First-principles data

| crystal | space group | method | result |
|---|---|---|---|
| NiAu$_2$Sn$_4$ | R$\bar{3}$m, #166 | r2SCAN | electrons per atom (filled shells, Ni 3d) 8.9; band centre from the Fermi level (filled shells, Ni 3d) -1.86 eV; electrons per atom (filled shells, Au 5d) 9.6; band centre from the Fermi level (filled shells, Au 5d) -5.42 eV; electrons per atom (filled shells, Sn 5s) 1.6; band centre from the Fermi level (filled shells, Sn 5s) -7.29 eV |
| SiC | P4$_2$/mnm, #136 | r2SCAN | nearest neighbours (Si–C) 1.86 Å |
| SbP$_3$Se$_9$ | Cc, #9 | r2SCAN+rVV10 shifted to the HSE06 gap | theoretical onset above band gap 0.09 eV; onset of direct absorption at 10 per μm 2.22 eV; direct absorption at 589 nm 7.6 per μm; efficiency of an ideal solar cell 0.5 μm thick by direct absorption 23.2 % |
| Th$_2$N$_2$S | P$\bar{3}$m1, #164 | r2SCAN | field gradient Vzz (Th) 10.9 ×10²¹ V/m²; field gradient's asymmetry (Th) 0.00; quadrupole coupling size (Th) 823 MHz; highest NQR line (Th) 247 MHz; field gradient Vzz (N) -0.50 ×10²¹ V/m²; field gradient's asymmetry (N) 0.00 |
| La$_{10}$Sn$_3$As$_3$ | P$\bar{6}$2m, #189 | r2SCAN | elastic constant (C11) 97.5 GPa; elastic constant (C12) 38.5 GPa; elastic constant (C13) 37.2 GPa; elastic constant (C33) 77.6 GPa; elastic constant (C44) 28.7 GPa |
| GeO | Imm2, #44 | r2SCAN+rVV10 | electron mass within layers 0.62 m_e; electron density of states mass 1.8 m_e; effective density of conduction states at 300 K 5.9e+19 per cm³; distance to the next conduction band 0.47 eV; hole mass 1.3 m_e; hole mass within layers 2.8 m_e |
| LaNi$_4$In | Cmmm, #65 | r2SCAN | electrons per atom (filled shells, In 5s) 1.2; band centre from the Fermi level (filled shells, In 5s) -6.57 eV; electrons per atom (filled shells, In 5p) 2.4; band centre from the Fermi level (filled shells, In 5p) -3.22 eV |
| Li$_2$PbO$_3$ | C2/c, #15 | r2SCAN | theoretical least direct gap with spin-orbit coupling 2.17 eV |